Hf4CrN5 (R-3m) by PET-OMat-S (machine-learned potential) → formation energy from the elements -1.5 eV/atom
Hf6PbAs2 (P3) by SOGGA (remark: doubtful: it includes the strain energy of another functional's geometry) → formation energy from the elements -0.5 eV/atom